Calculated properties

Calculations on a polar o-phase (Pca21) ZrO2 (101) film with 6 layers of metal ions and vacuum on both sides (polar along c, F⁻ addition (positive face) paired with O-to-F exchange (negative face), 1 of each per cell, in-plane area 37 Å²) with PBEsol on r2SCAN+rVV10 geometries (remark: not checked against measurements; the bare film is only metastable) yield an energy change ΔE on adding charges to the faces of the bare film by uptake of HF and loss of H2O (per pair, negative when favoured) of -3.448 eV.